compound & space group & system & theory & remark & result \\
\hline
Hf$_{4}$C$_{3}$N & R$\bar{3}$m, #166 & neutral N vacancy defect, 32 atoms/cell & GGA-PBE & - & density of states within about 0.4 eV of the Fermi energy 0.182 states/eV per atom \\
PTaC2 & - & sheet & GGA-PBE & - & density of states within about 0.4 eV of the Fermi energy 0.304 states/eV per atom \\
tantalum disilicide & P3$_{2}$12, #153 & - & optB88-vdW & - & density of states within about 0.4 eV of the Fermi energy 0.298 states/eV per atom \\
Li$_{2}$PdPt$_{2}$SN$_{8}$ & C2/m, #12 & - & GGA-PBE & - & density of states within about 0.4 eV of the Fermi energy 0.572 states/eV per atom; ΔE$_{mix}$ vs. R$\bar{3}$m Li$_{2}$Pd$_{3}$SN$_{8}$ and R$\bar{3}$m Li$_{2}$Pt$_{3}$SN$_{8}$ -6.283 meV per atom \\
antifluorite diiridium phosphide & - & B-on-P substitution, 1 out of 8 & GGA-PBEsol & doubtful & density of states within about 0.4 eV of the Fermi energy 0.464 states/eV per atom \\
Ta$_{5}$NbN$_{6}$ & Pm, #6 & vanadium-on-Ta substitution (site 1 of 5), 1 out of 10 & GGA-PBEsol & - & density of states within about 0.4 eV of the Fermi energy 0.141 states/eV per atom \\
SrPtAs & P63/mmc & (11-20) surface, 4.2 Å film & RPBE & - & density of states within about 0.4 eV of the Fermi energy 0.567 states/eV per atom \\
ZrTi$_{2}$O & Cmmm, #65 & neutral Ti vacancy defect, 32 atoms/cell & GGA-PBE & - & density of states within about 0.4 eV of the Fermi energy 0.773 states/eV per atom \\
sodium auride & Pm$\bar{3}$m, #221 & - & SCAN & - & density of states within about 0.4 eV of the Fermi energy 0.154 states/eV per atom; ΔE$_{mix}$ vs. Im$\bar{3}$m Au and Im$\bar{3}$m Na -344.8 meV per atom \\
Zr$_{2}$S$_{3}$Te & P3m1, #156 & neutral Te vacancy defect, 24 atoms/cell & PBE+D3(BJ) & - & density of states within about 0.4 eV of the Fermi energy 0.493 states/eV per atom \\
YCBr & - & two-dimensional structure & LDA & - & density of states within about 0.4 eV of the Fermi energy 0.239 states/eV per atom \\
RuCo$_{2}$NiSi$_{8}$ & P4/mmm, #123 & Al-on-Co substitution, 1 out of 4 & LDA & - & density of states within about 0.4 eV of the Fermi energy 0.280 states/eV per atom \\
Hf$_{4}$Zr$_{4}$C$_{3}$N$_{5}$ & P1, #1 & - & GGA-PBEsol & - & density of states within about 0.4 eV of the Fermi energy 0.265 states/eV per atom \\
HfNi$_{2}$Si$_{2}$ & I4/mmm, #139 & - & LDA & - & density of states within about 0.4 eV of the Fermi energy 0.525 states/eV per atom \\
TaNbSSe$_{3}$ & P3m1, #156 & In-on-Ta substitution, 1 out of 4 & PBE+D3(BJ) & - & density of states within about 0.4 eV of the Fermi energy 0.588 states/eV per atom \\
SrNiO2 & Cmcm & - & r2SCAN+rVV10 & - & density of states within about 0.4 eV of the Fermi energy 0.250 states/eV per atom; largest local magnetic moment (spin contribution) 0.000 μ_B \\